* tistarite (dititanium trioxide): SCAN (remark: doubtful) density of states within about 0.4 eV of the Fermi energy 0.448 states/eV per atom
* W2B (I4/mcm), (101) surface, 5.4 Å film: PBEsol surface energy σ 3.69 J/m^2
* Bi6 S5 Se3 Te1, 2D slab: PBE electron affinity χ 5.04 eV
* ordered Sc4.5Al4.5SN8 (P3), near configuration: MACE-MPA-0 (machine-learned potential) (remark: doubtful) pairwise interaction energy ΔE_int (positive = repulsive) -0.170 eV
* ordered Ge2.5Si0.5N4 (Pm), substitutional bismuth impurity at the germanium site (site 1 of 5), 1/10 substitution: PBE theoretical width of the largest electronic gap close to E_F 0.710 eV, theoretical ε(lowest unoccupied) − ε(highest occupied) 0.000 eV
* ordered AlP0.5As0.5(11-20) slab (R3m), film 3.9 angstroms in thickness: PBEsol ionisation energy 5.85 eV
* rock-salt zirconium(III) nitride(110) slab (Fm-3m), film 11.3 angstroms in thickness: PBEsol mean nearest-neighbor separation 2.207 angstrom, geometric slab thickness excluding atomic radii 9.484 angstrom, minimum interatomic distance 2.151 angstrom
* F3 Li2 N3 Nb2 (C2): PBEsol E_form -1.85 eV/atom
* diiron silicide (I4/mmm), substitutional germanium impurity at the silicon site, 1/9 substitution: PBEsol unit cell dimension a 2.674 angstrom, lattice parameter c 8.795 angstrom, avg. dopant–NN distance (8 neighbors) 2.386 angstrom, change in average atomic volume 0.960 %
* Cu3Al (Pmmn), (100) surface, 8.3 Å film: PBEsol surface energy σ 1.55 J/m^2
* wurtzite boron nitride(10-10) slab, film 13.2 angstroms in thickness: HSE06 electron affinity χ 2.04 eV [measured: BN (cubic, F-43m): electron affinity = -0.3 eV]
* ordered Ti0.5Zr0.5SSe (P-3m1), neutral vacancy on the selenium sublattice, supercell size: 24 atoms, reference: pure elements: r²SCAN+rVV10 defect formation energy 3.41 eV
* ordered InGa0.5Al0.5O3 (R3), substitutional lead impurity at the gallium site, 1/4 substitution: PBE (remark: doubtful) energy of substitution 3.60 eV
* C2 Ti1 W1(11-20) slab (R-3m), film 7.6 angstroms in thickness: PBE (remark: doubtful: it includes the strain energy of another functional's geometry) surface energy σ 3.10 J/m^2
* P1 Sb1 Se6 Sr2, 2D slab: HSE06 electron affinity χ 4.05 eV
* Ir2PtCu2Al3 (Cmm2), Zn substituting for Pt, 1 in 4: r2SCAN density of states within about 0.4 eV of the Fermi energy 0.342 states/eV per atom
* Hf1 K1 Li1 N2 (Pmm2), neutral vacancy on the hafnium sublattice, 30-atom supercell: PBEsol total spin magnetic moment of the cell 4 μB, largest local magnetic moment (spin contribution) 0.434 μB
* AuCuSb2 (P-3m1), (10-10) surface, 15.1 Å film: PBEsol work function Φ 4.45 eV
* As1 Cl1 Mg2(11-20) slab (R3m), film 8.7 angstroms in thickness: PBE+D3 ionisation energy 5.29 eV
* ordered Sc0.5Ga0.5YN2 (Pm): r2SCAN relative permittivity ε_r (electronic contribution, averaged over directions) 6.306, polarization-averaged long-wavelength refractive index 2.511
* Ge1 N4 Si2 (I-42d): PBEsol mean atomic volume 10.2 Å³/atom
* LuScTa2O8 (Cm): SevenNet-0 (machine-learned potential) shear modulus (VRH average) 46.42 GPa, Hill-averaged Young's modulus 126.3 GPa, highest zone-center phonon frequency of the computed cell 851.4 1/cm, LuTaO4–ScTaO4 mixing energy (C2/m endmembers as reference) 3.638 meV/atom, polycrystalline Poisson's ratio ν (Hill average) 0.361, polycrystalline P-wave velocity 5.609 km/s
* vacancy-ordered double perovskite cesium hexachlorotellurate(IV) (Fm-3m), (111) face, film 18.7 angstroms in thickness: PBEsol electron affinity χ 3.38 eV
* zirconium disilicide(001) slab (Cmcm), film 7.3 angstroms in thickness: PBEsol mean nearest-neighbor separation 2.512 angstrom, geometric slab thickness excluding atomic radii 5.699 angstrom, minimum interatomic distance 2.384 angstrom